Simulation summary

PoBiBr in P3m1, +2% uniaxial strain along [11-20] | rev-vdW-DF2 | onset of strong absorption (10 per μm) 1.540 eV | reflectance at 589 nm 49.07 % | refractive index at 589 nm 4.973 | extinction coefficient at 589 nm 1.839 | refractive index at 193 nm 0.738 | extinction coefficient at 193 nm 0.844
wolframite indium niobate, uniaxial strain ∥ [010]: +0.5% | GW (G0W0 from HSE06) | onset of strong absorption (10 per μm) 5.610 eV | reflectance at 589 nm 12.81 % | refractive index at 589 nm 2.115 | extinction coefficient at 589 nm 0.000 | refractive index at 193 nm 3.127 | extinction coefficient at 193 nm 1.160
KRbSn<sub>2</sub>O<sub>3</sub> in No. 166 | DD-PBE0 | onset of strong absorption (10 per μm) 3.206 eV | reflectance at 589 nm 15.91 % | refractive index at 589 nm 2.319 | extinction coefficient at 589 nm 0.128 | refractive index at 193 nm 1.534 | extinction coefficient at 193 nm 0.897
Rb2NbSeCl5 in I4mm | LAK | onset of strong absorption (10 per μm) 2.611 eV | reflectance at 589 nm 14.84 % | refractive index at 589 nm 2.253 | extinction coefficient at 589 nm 0.003 | refractive index at 193 nm 1.832 | extinction coefficient at 193 nm 0.550
RbFeO<sub>6</sub>I in No. 149, under an applied pressure of 5 GPa | rMGGAC | onset of strong absorption (10 per μm) 2.779 eV | reflectance at 589 nm 14.30 % | refractive index at 589 nm 2.217 | extinction coefficient at 589 nm 0.000 | refractive index at 193 nm 1.425 | extinction coefficient at 193 nm 0.869
LaSeH in No. 187 | GW (G0W0 from r²SCAN) (remark: doubtful: the result may have an error that comes from the set-up or the analysis) | onset of strong absorption (10 per μm) 4.267 eV | reflectance at 589 nm 20.15 % | refractive index at 589 nm 2.629 | extinction coefficient at 589 nm 0.000 | refractive index at 193 nm 2.600 | extinction coefficient at 193 nm 1.904
Ga2AlB2N5 in Imm2, +5.4% shear strain between [010] and [001] | r2SCAN | onset of strong absorption (10 per μm) 4.854 eV | reflectance at 589 nm 15.15 % | refractive index at 589 nm 2.275 | extinction coefficient at 589 nm 0.000 | refractive index at 193 nm 2.791 | extinction coefficient at 193 nm 0.485
Na<sub>2</sub>HI in No. 123 | LDA | onset of strong absorption (10 per μm) 3.226 eV | reflectance at 589 nm 12.44 % | refractive index at 589 nm 2.090 | extinction coefficient at 589 nm 0.000 | refractive index at 193 nm 2.125 | extinction coefficient at 193 nm 0.823
SrAsH in No. 160, +1.5% equibiaxial strain in (0001), other strain components zero | PBEsol | onset of strong absorption (10 per μm) 1.719 eV | reflectance at 589 nm 33.49 % | refractive index at 589 nm 3.489 | extinction coefficient at 589 nm 0.912 | refractive index at 193 nm 1.619 | extinction coefficient at 193 nm 1.957
FeGaO<sub>3</sub> (gallium ferrite) in No. 194 | r2SCAN | onset of strong absorption (10 per μm) 2.307 eV | reflectance at 589 nm 22.96 % | refractive index at 589 nm 2.816 | extinction coefficient at 589 nm 0.245 | refractive index at 193 nm 1.347 | extinction coefficient at 193 nm 0.927
Ca<sub>2</sub>TiSe<sub>4</sub> in No. 65 | HSE06 | onset of strong absorption (10 per μm) 1.874 eV | reflectance at 589 nm 27.30 % | refractive index at 589 nm 3.069 | extinction coefficient at 589 nm 0.574 | refractive index at 193 nm 2.212 | extinction coefficient at 193 nm 1.360
Ag<sub>2</sub>AsOF<sub>5</sub> in No. 44 | r2SCAN | onset of strong absorption (10 per μm) 5.729 eV | reflectance at 589 nm 5.504 % | refractive index at 589 nm 1.612 | extinction coefficient at 589 nm 0.027 | refractive index at 193 nm 1.747 | extinction coefficient at 193 nm 0.260
ordered AlP<sub>0.4</sub>As<sub>0.6</sub> in No. 119 | mBJ | onset of strong absorption (10 per μm) 3.727 eV | reflectance at 589 nm 24.31 % | refractive index at 589 nm 2.945 | extinction coefficient at 589 nm 0.000 | refractive index at 193 nm 1.581 | extinction coefficient at 193 nm 2.884
SiBr<sub>4</sub> (tetrabromosilane) in No. 15 | HSE06+D3 | onset of strong absorption (10 per μm) 6.033 eV | reflectance at 589 nm 6.922 % | refractive index at 589 nm 1.714 | extinction coefficient at 589 nm 0.000 | refractive index at 193 nm 2.215 | extinction coefficient at 193 nm 0.225
ordered Li<sub>4</sub>Sn<sub>0.5</sub>Ge<sub>0.5</sub>O<sub>4</sub> in No. 38 | r2SCAN | onset of strong absorption (10 per μm) 4.605 eV | reflectance at 589 nm 7.711 % | refractive index at 589 nm 1.769 | extinction coefficient at 589 nm 0.000 | refractive index at 193 nm 1.904 | extinction coefficient at 193 nm 0.313
ordered Mg<sub>0.5</sub>Cd<sub>0.5</sub>Te in No. 38, uniaxial strain ∥ [010]: +3%, transverse dimensions constant | SOGGA | onset of strong absorption (10 per μm) 2.453 eV | reflectance at 589 nm 27.24 % | refractive index at 589 nm 3.170 | extinction coefficient at 589 nm 0.196 | refractive index at 193 nm 1.122 | extinction coefficient at 193 nm 2.409
ordered Zn<sub>0.5</sub>Cd<sub>0.5</sub>Se<sub>0.25</sub>Te<sub>0.75</sub> in No. 38 | HSE06 | onset of strong absorption (10 per μm) 2.953 eV | reflectance at 589 nm 22.88 % | refractive index at 589 nm 2.825 | extinction coefficient at 589 nm 0.148 | refractive index at 193 nm 1.832 | extinction coefficient at 193 nm 2.057
Ba2BiSbO6 in R-3, -1% biaxial strain in the (0001) plane | QSGW | onset of strong absorption (10 per μm) 4.969 eV | reflectance at 589 nm 12.35 % | refractive index at 589 nm 2.084 | extinction coefficient at 589 nm 0.000 | refractive index at 193 nm 2.489 | extinction coefficient at 193 nm 0.618
MgTe in Fm-3m, +0.5% uniaxial strain along [001] | mBEEF | onset of strong absorption (10 per μm) 2.972 eV | reflectance at 589 nm 25.96 % | refractive index at 589 nm 3.078 | extinction coefficient at 589 nm 0.000 | refractive index at 193 nm 1.731 | extinction coefficient at 193 nm 2.773
TiSeS4 in P2/m, -3.6% biaxial strain in the (100) plane, other dimensions held | TASK | onset of strong absorption (10 per μm) 1.340 eV | reflectance at 589 nm 44.33 % | refractive index at 589 nm 3.022 | extinction coefficient at 589 nm 2.353 | refractive index at 193 nm 1.143 | extinction coefficient at 193 nm 2.564
Mg2AsN3 in Cmc21, +3.38% shear strain between [100] and [001] | LAK | onset of strong absorption (10 per μm) 5.001 eV | reflectance at 589 nm 12.56 % | refractive index at 589 nm 2.098 | extinction coefficient at 589 nm 0.000 | refractive index at 193 nm 2.526 | extinction coefficient at 193 nm 0.793
AgAlS<sub>2</sub> (silver aluminum disulfide) in No. 38 | r²SCAN+D4 | onset of strong absorption (10 per μm) 3.134 eV | reflectance at 589 nm 20.27 % | refractive index at 589 nm 2.633 | extinction coefficient at 589 nm 0.100 | refractive index at 193 nm 2.461 | extinction coefficient at 193 nm 1.487 [measured: AgAlS2 (chalcopyrite, I-42d): refractive index 2.3]
Bi<sub>2</sub>InO<sub>4</sub>F in No. 12 | PBEsol | onset of strong absorption (10 per μm) 3.306 eV | reflectance at 589 nm 21.37 % | refractive index at 589 nm 2.720 | extinction coefficient at 589 nm 0.002 | refractive index at 193 nm 2.115 | extinction coefficient at 193 nm 1.686
ordered In<sub>0.5</sub>Ga<sub>0.5</sub>BAs<sub>2</sub> in No. 8, under an applied pressure of 2.5 GPa | HSE06 | onset of strong absorption (10 per μm) 2.740 eV | reflectance at 589 nm 32.15 % | refractive index at 589 nm 3.610 | extinction coefficient at 589 nm 0.172 | refractive index at 193 nm 2.109 | extinction coefficient at 193 nm 3.100
Ba<sub>4</sub>GaTaO<sub>8</sub> in No. 65 | HSE06 | onset of strong absorption (10 per μm) 5.664 eV | reflectance at 589 nm 11.40 % | refractive index at 589 nm 2.020 | extinction coefficient at 589 nm 0.000 | refractive index at 193 nm 2.625 | extinction coefficient at 193 nm 0.542
2H-tungsten telluride | MN12-SX | onset of strong absorption (10 per μm) 1.667 eV | reflectance at 589 nm 41.05 % | refractive index at 589 nm 4.353 | extinction coefficient at 589 nm 0.940 | refractive index at 193 nm 1.528 | extinction coefficient at 193 nm 2.470
PdTeO3 in P21/m, +2% biaxial strain in the (001) plane | HSE12 | onset of strong absorption (10 per μm) 3.885 eV | reflectance at 589 nm 14.89 % | refractive index at 589 nm 2.257 | extinction coefficient at 589 nm 0.000 | refractive index at 193 nm 2.602 | extinction coefficient at 193 nm 1.516
RbKCdO2 in I4mm, -3% biaxial strain in the (001) plane | HSE06 | onset of strong absorption (10 per μm) 4.189 eV | reflectance at 589 nm 8.213 % | refractive index at 589 nm 1.803 | extinction coefficient at 589 nm 0.000 | refractive index at 193 nm 1.729 | extinction coefficient at 193 nm 0.831
InSbSSe2 in P3m1, -0.5% uniaxial strain along [11-20] | rev-vdW-DF2 | onset of strong absorption (10 per μm) 1.502 eV | reflectance at 589 nm 43.97 % | refractive index at 589 nm 3.949 | extinction coefficient at 589 nm 1.923 | refractive index at 193 nm 1.200 | extinction coefficient at 193 nm 1.591
4H-tin(IV) sulfide, uniaxial strain ∥ [11-20]: +2% | r²SCAN+D3(BJ) | onset of strong absorption (10 per μm) 2.676 eV | reflectance at 589 nm 26.08 % | refractive index at 589 nm 3.087 | extinction coefficient at 589 nm 0.038 | refractive index at 193 nm 2.443 | extinction coefficient at 193 nm 2.377 [measured: unstrained SnS2 (CdI2 type, P-3m1): refractive index 2.72 (single crystal, at 2100 nm, in the basal plane, 300 K, reflectivity)]
BiF<sub>3</sub> (bismuth fluoride) in No. 194, under an applied pressure of 7.5 GPa | r2SCAN | onset of strong absorption (10 per μm) 6.101 eV | reflectance at 589 nm 10.15 % | refractive index at 589 nm 1.935 | extinction coefficient at 589 nm 0.000 | refractive index at 193 nm 3.037 | extinction coefficient at 193 nm 0.892 [measured: BiF3 (phase not stated) at ambient pressure: refractive index 1.74 (at 589 nm)]
CdSnMg<sub>2</sub>O<sub>4</sub> in No. 25 | HSE06 | onset of strong absorption (10 per μm) 2.095 eV | reflectance at 589 nm 23.38 % | refractive index at 589 nm 2.772 | extinction coefficient at 589 nm 0.492 | refractive index at 193 nm 1.843 | extinction coefficient at 193 nm 0.741